{"formula": "RhFe2Zr3", "sg": "No. 123", "case": "neutral missing zirconium atom (next to 8 Fe and 6 Zr), 24-atom host supercell", "xc": "DFT (r2SCAN)", "density of states within about 0.4 eV of the Fermi level [states/eV per atom]": 0.754, "spin polarisation near the Fermi level [%]": -5.42, "net spin moment of the cell [μB]": 11.18, "largest spin moment on one atom [μB]": 2.364}
{"formula": "AlAg4Sc5", "sg": "No. 123", "xc": "r²SCAN+D3(BJ)", "density of states within about 0.4 eV of the Fermi level [states/eV per atom]": 0.782}
{"formula": "GaZnIr", "sg": "No. 189", "case": "neutral missing zinc atom, 27-atom host supercell", "xc": "r²SCAN+SOC", "density of states within about 0.4 eV of the Fermi level [states/eV per atom]": 0.382}
{"formula": "InScMgCa", "sg": "No. 216", "case": "lithium-for-magnesium substitution, 1 in every 8 substituted", "xc": "r²SCAN+SOC", "density of states within about 0.4 eV of the Fermi level [states/eV per atom]": 0.597}
{"formula": "ZnRh3La2P4", "sg": "No. 115", "case": "neutral missing rhodium atom (5-fold site), 30-atom host supercell", "xc": "hybrid DFT (HSE06)", "density of states within about 0.4 eV of the Fermi level [states/eV per atom]": 0.259}
{"formula": "Co3V", "sg": "No. 221", "xc": "optB86b-vdW", "density of states within about 0.4 eV of the Fermi level [states/eV per atom]": 1.012}
{"formula": "Al2Ir2Mn3Ti", "sg": "No. 115", "xc": "DFT-PBEsol", "remark": "doubtful", "density of states within about 0.4 eV of the Fermi level [states/eV per atom]": 0.574, "spin polarisation near the Fermi level [%]": 76.34, "largest spin moment on one atom [μB]": 2.752}
{"formula": "Ba3In3Ga2", "sg": "P63/mmc", "case": "neutral In-on-Ga antisite, 32-atom cell", "xc": "hybrid DFT (HSE06)", "density of states within about 0.4 eV of the Fermi level [states/eV per atom]": 0.411}